Simulation summary

At the DFT-r2SCAN level, an O vacancy with 2 Al in place of 2 Hf beside it near the interface of monoclinic HfO2(001) on amorphous SiO2 (interface 1, 0.7 Å deep in the monoclinic HfO2) (remark: one site in one model; a metastable level in HSE06; the same calculation in HSE06 missed its lab check) shows a +2/+1 transition energy with respect to the valence-band top of monoclinic HfO2 of 0.40 eV, a +1/0 transition energy with respect to the valence-band top of monoclinic HfO2 of 0.56 eV and a -1/-2 transition energy with respect to the valence-band top of monoclinic HfO2 of 4.19 eV.